Calculated properties

| formula | theory | remark | σ of the lowest single-step E_a over void-adjacent sites (H₂ → M–H + O–H, q = 0) [eV] | standard deviation across sites adjoining voids of the lowest barrier height ΔE‡ for one-step relocation of H₂ (net charge 0) [eV] |
|---|---|---|---|---|
| single H₂ molecule in an interstitial position in amorphous InGaZnO₄ cooled from the melt at 3 K/ps | DFT-HSE06 | a learned potential made the glass; not checked against measurements | 0.25 | 0.38 |